Within r²SCAN+rVV10, a Fm-3m Al(110)/Fm-3m PtSn2(110) stack is found to have a work of separation of 1.47 J/m², a shortest distance across of 2.52 Å and a contact potential of -0.34 eV. a Pnma CaZrO3(010)/Im-3m Fe(100) stack was studied in r²SCAN+rVV10 (remark: it rests on a soft mode; this method missed its lab check), where its static permittivity of the film along the normal equals 47.1.